GGA-PBEsol run on Nb3Co8Al (C2/m) finished: density of states within about 0.4 eV of the Fermi level = 0.714 states/eV per atom
GGA-PBEsol run on AgAuNi4Sn4 (Pm, monoclinic), substitutional As on the Sn site (AsSn) (site 2 of 4), 25% As doping finished: density of states within about 0.4 eV of the Fermi level = 0.393 states/eV per atom